DFT results

According to PBEsol, polar orthorhombic (Pca21) ZrO2 with La on 6.25% of the cation sites and compensating vacancies on 1.56% of the O sites ((111) thin film, in-plane biaxial strain 0%, one Zr30La2O63 quasirandom supercell, homogeneous ferroelectric switching with the path passing through the tetragonal polymorph) (remark: not checked against measurements) has a ΔEsw (switching barrier) of 44.9 meV per formula unit, an energy difference between the reversed and initial states at fixed dopant positions of 36.1 meV per formula unit and a spontaneous polarization Ps (half the switched charge along c) of 46.6 μC cm⁻².
According to r²SCAN+rVV10, the reaction O-H* + O-Al(OH)2* → (O)2Al(OH)* + H2O (condensation; following O-H* + AlMe3 → O-AlMe2* + CH4 and then O-AlMe2* + H2O → O-AlMe(OH)* + CH4 and then O-AlMe(OH)* + H2O → O-Al(OH)2* + CH4; the grafted Al is bonded to one O and one OH of the surface) on amorphous SiO2 surface with 4.1 OH groups per square nanometer (simulation cell of area 1.45 nm²) (remark: one patch of a glass that a learned potential made) has a TS bond length of the new H-O bond of 1.29 Å, a TS bond length of the scissile O-H bond of 1.20 Å, a TS bond length of the scissile Al-O bond of 1.80 Å and a TS imaginary frequency (lower bound) of 966 1/cm.
At the r2SCAN level, Be interstitial at the a+c mixed threading dislocation core in gallium mononitride (space group No. 186) (b = 1/3⟨11-23⟩, line direction [0001], slip plane (1-100), lowest-energy core found, one defect every 10.4 Å along the line) (remark: this method missed its lab check in Si; may not be converged with the cell's size; the clean core glided as it trapped holes) shows a binding energy to the dislocation (positive = attractive) at a Fermi level 0.5 eV above the VBM of 3.57 eV and a binding energy to the dislocation (positive = attractive) at a Fermi level 1.99 eV above the VBM of 5.47 eV.
At the rev-vdW-DF2 level, the reaction Al(N(CH3)2)2(iPr-amd)* → Al(N(CH3)2)(iPr-amd)* + N(CH3)2* on Al-terminated NiAl(100) (iPr-amd: N,N'-diisopropylacetamidinate) shows an Al-N bond length in the transition state (breaking bond) of 2.75 Å, an imaginary frequency of the transition state (magnitude, rigid slab) of 51 1/cm and a zero-point vibrational energy correction to the forward reaction barrier of 0.00 eV.
According to r²SCAN on r²SCAN+rVV10 geometries, 2H-MoSe2 (P63/mmc) substitutionally doped with bromine to 3.2×10²⁰ cm⁻³ (1% of the selenium sites) (bulk layered host at its undoped r2SCAN+rVV10 lattice constants, regularly spaced neutral dopants, without spin-orbit effects) (remark: the same calculation in HSE06 missed its lab check) has a m*_opt ∥ c (undoped host, rigid bands, same n) of 0.583 m0 and an optical effective mass for E ⊥ c (pure host, rigid bands, equal electron count) of 0.670 m0.
According to r²SCAN+rVV10, a parallel-plate capacitor of wurtzite-type AlN(0001) with both Pt(111) plates grounded (8 cation planes thick, fcc Pt strained to fit the film, single domain, with 1/3 F added for each outermost cation at its top interface, polarized toward the top interface, planes counted from the interface that the polarization points away from) (remark: not checked against measurements; an electrode reconstructed) has a layer-resolved density of states at EF for cation layer 7 of 0.0015 per eV per cation and a layer-resolved density of states at EF for cation layer 8 of 0.0094 per eV per cation.
According to harmonic transition-state theory on r²SCAN+rVV10//rev-vdW-DF2, the surface reaction MoO(CH2CHCH2)_ads → MoO_ads + CH2CHCH2_ads over Mo(111) (remark: the same calculation in rev-vdW-DF2 missed its lab check on barriers; DFT didn't follow the whole path) has a decadic logarithm of the forward rate coefficient in s⁻¹ at 200 °C of 6.5, a decadic logarithm of the forward rate coefficient in s⁻¹ at 300 °C of 7.8, a decadic logarithm of the forward rate coefficient in s⁻¹ at 400 °C of 8.7 and a lg(k_rev/s⁻¹) at 300 °C, site-normalised, unit coverages of 9.7.
According to HSE06, substitutional Tc on the Si site (Tc_Si) in β-trisilicon tetranitride (space group No. 176) (charge +2, spin 1/2, about Cs symmetry, nucleus: Si with 4 N at 1.71 to 1.78 Å, 3.05 Å from the atom with the most spin) (remark: the isotropic part lacks core polarization) has a ²⁹Si principal hyperfine coupling constant (smallest in magnitude) of -24.1 MHz, an intermediate-magnitude principal value of the ²⁹Si hyperfine tensor of -24.4 MHz and a ²⁹Si HF tensor principal value Aii (largest in magnitude) of -31.9 MHz.
At the HSE06 on r²SCAN geometries level, an O atom (bonded to 4 In; 2.92 Å from the defect) at an O vacancy holding one H (charge -1; as H on metal; the missing O was bonded to 3 In; nearest metals In at 1.8 Å, In at 2.2 Å, In at 2.2 Å, In at 2.9 Å and In at 3.6 Å) in amorphous In-Ga-Zn-O (In:Ga:Zn = 10:1:1) (remark: such values missed their lab check; a learned potential made the glass; it may ionize in a larger cell; metals trap two of the electrons, and in HSE06 such forms are almost never as stable as charge +1) shows an oxygen-17 quadrupolar coupling C_Q of 3.13 MHz.
At the HSE06 on r²SCAN geometries level, an O atom (bonded to 1 In and 3 Zn; 2.82 Å from the defect) at an O vacancy with one H 4.2 Å away (charge -1; as H on metal; the missing O was bonded to 1 In and 3 Zn; the metals nearest to the vacant site are Ga at 1.5 Å, In at 1.8 Å, Zn at 2.5 Å, Zn at 2.6 Å and Zn at 3.3 Å) in amorphous In-Ga-Zn-O (In:Ga:Zn = 1:1:4) (remark: such values missed their lab check; a learned potential made the glass; metals trap two of the electrons, and in HSE06 such forms are almost never as stable as charge +1) shows an oxygen-17 quadrupolar coupling C_Q of -2.18 MHz.
According to HSE06, Mg on B's site next to Si on B's site in BN (space group F-43m) (in its lowest form at each charge) (remark: not checked against measurements) has a (0/+) thermodynamic transition level above the valence band edge of 0.11 eV, a pressure derivative of the (+1/0) level position above the valence-band maximum of 0 meV/GPa and a d[EC − ε(+1/0)]/dP of 3 meV/GPa.
At the ωB97M(2) with measured sublimation enthalpies and rev-vdW-DF2's formation energy of the solid level, the reaction 2 Ni(tmeda)Cl2(g) + 7 Al(C2H5)3(g) → Ni2Al3(s) + 4 Al(C2H5)2Cl(g) + 2 tmeda(g) + 13 C2H4(g) + 13/2 H2(g) (tmeda: tetramethylethylenediamine) (remark: the same calculation in ωB97M-V missed its lab check) shows a reaction enthalpy at 298 K of 5.72 eV.
At the DD-RSH-CAM level, Cu on Zr's site in monoclinic ZrO2 (space group P21/c) (remark: less sure for a partly filled d or f shell; this method missed its lab check) shows a (2-/+) thermodynamic transition level above the valence band edge of 1.95 eV and a (2-/+) thermodynamic transition level below the conduction band edge of 4.37 eV.
According to r²SCAN on HSE06 geometries, substitutional Mo on the Al site (Mo_Al) in aluminium nitride (charge -1, spin 2, about C1 symmetry, nucleus: N with 3 Al at 1.86 Å and 1 Mo at 2.12 Å, 2.12 Å from the atom with the most spin) has a ¹⁴N quadrupole coupling constant e²qQ/h of 0.69 MHz and a site spin magnetisation (Voronoi-cell integration) of 0.127 electrons.
According to r²SCAN+rVV10, a short-circuited Rh(111)/Hf0.5Zr0.5O2(111)/Rh(111) capacitor with the film in the ferroelectric Pca2_1 phase (6 cation planes thick, ordered alloy, fcc Rh strained to fit the film, abrupt single-domain model, polarization counted from cubic fluorite, with 1/2 O removed and 1/2 N added for each outermost cation at its top interface, polarized away from the top interface, at the interface that the polarization points toward) (remark: not checked against measurements) has a number of contacts per unit area between film Hf and electrode Rh atoms of 13.3 per nm², a min. contact length (film Hf to electrode Rh) of 2.88 Å and an interatomic distance averaged over Hf(film)···Rh(electrode) contacts of 3.23 Å.
According to rev-vdW-DF2, the reaction Si2H6* → 2 SiH3* on Co/Si-terminated CoSi(100) precovered with 13.7 Si per nm² (A = 1.17 nm²) has a breaking Si–Si bond length in the transition state of 2.63 Å, an imaginary frequency of the transition state (magnitude, rigid slab) of 174 1/cm, a net QTAIM charge on the adsorbate in the transition state of 0.00 e and a zero-point vibrational energy correction to the forward reaction barrier of -0.04 eV.
According to r2SCAN, the Cd-Se pair (Cd_In–Se_P) in indium monophosphide (charge 0, atom: Cd with 3 P at 2.52 Å and 1 Se at 2.77 Å, part of the defect) has a ground-state q_Bader(Cd) of 0.62 e.
According to DD-r²SCAN, substitutional N on the O site (N_O) in anatase (titanium(IV) oxide) (total spin moment of 0 μB in the +5 charge state and 1 μB in the +4 charge state) (remark: it has rearranged away from the named sites; one charge is never the lowest (negative U); the host also self-traps holes; such values missed their lab check) has a vertical emission energy for radiative hole capture at charge state +4 of 0.71 eV and a vertical hole photoionization energy of the defect in charge state +5 of 3.76 eV.
At the HSE06 level, the Bi-Zn pair (Bi_Si–Zn_Si) in elemental silicon (charge 0, spin 1/2, about Cs symmetry, nucleus: Si with 3 Si at 2.33 to 2.34 Å and 1 Zn at 2.44 Å, with the most spin) (remark: probably depends on the cell's size) shows a site spin magnetisation (Voronoi-cell integration) of 0.243 electrons, a s-projected spin magnetization within the atom's PAW sphere of 0.010 electrons, a Np↑ − Np↓ in the atom's PAW sphere of 0.102 electrons and a d-projected spin magnetization within the atom's PAW sphere of 0.002 electrons.
At the ωB97X-D3(BJ) level, the gas-phase protolysis PtH(CH3)2Cp + H2 → PtH2(CH3)Cp + CH4 shows a r_Pt–H (new bond in product 1) of 1.54 Å, a Mayer bond index for the Pt-H bond formed in the first product of 0.88, a Hirshfeld stockholder charge on the first product's platinum atom of 0.34 e, a new H–C bond length in the second product of 1.10 Å and a H–C Mayer bond order in the second product (new bond) of 1.00.
At the r2SCAN level, InGaZnO4 (R3m) with I on 2.78% of the O sites (1.4×10²¹ cm⁻³) (crystal with Ga and Zn in separate layers, periodic array of neutral dopants, site beside 1 Ga and 3 Zn, at the undoped r2SCAN lattice, no spin-orbit coupling) (remark: the same calculation in HSE06 missed its lab check) shows a calculated Δ(EC − EV) of the pristine host with the same density n of jellium-compensated electrons of -0.002 eV, an optical band gap widening (undoped host, same electron concentration, jellium background) of 1.355 eV, a Drude effective mass of the pure host with as many conduction electrons on a homogeneous positive background of 0.465 m0 and an unscreened ħω_p (undoped host, same electron count, jellium background) of 2.01 eV.
According to DD-PBE0 on HSE06 geometries, an interstitial Ir atom (Ir_i) in α-aluminum(III) oxide (space group No. 167) (charge -2, spin 1/2, about C1 symmetry, nucleus: O with 4 Al at 1.88 to 2.02 Å, 2.51 Å from the atom with the most spin) (remark: a lower, rearranged state exists) has an isotropic ¹⁷O hyperfine constant A_iso of -125 MHz, a ¹⁷O dipolar hyperfine coupling T (A∥ = a_iso + 2T) of -13.6 MHz, a nuclear quadrupole coupling constant of ¹⁷O of 1.77 MHz and a site spin magnetisation (Voronoi-cell integration) of 0.107 electrons.
According to r²SCAN+rVV10, the ligand transfer F* + GaCl3 → Cl* + GaFCl2, which hands Cl to a top Zr atom (originally bonded to 6 F) on β-ZrF4 (100) surface (cell area 1.54 nm²) has a Bader charge of the reacting Zr at the TS of 2.84 e, a Bader charge of the reacting F at the TS of -0.75 e, a Bader charge of the reacting Ga at the TS of 1.79 e and a Bader charge of the reacting Cl at the TS of -0.60 e.
According to r²SCAN on r²SCAN+rVV10 geometries, the reaction Al-O + H2 → Al-H + H-O of one molecule with one Al-O bond in amorphous Zr2Al2O7 (at one 1.83 Å bond picked as typical, with the attacked Al bonded to 5 O, and the leaving O to 2 Al and 1 Zr at angles of 105° and 152° to the bond) (remark: barely checked against measurements; a learned potential made the glass; other bonds change too; probably about 0.2 eV too low, to judge by coupled cluster on molecules; the search is unsure in glasses with a metal) has an ETS (vs. free gas + empty glass) of 2.20 eV and an energy barrier relative to the most stable pre-reaction complex at the bond of 1.48 eV.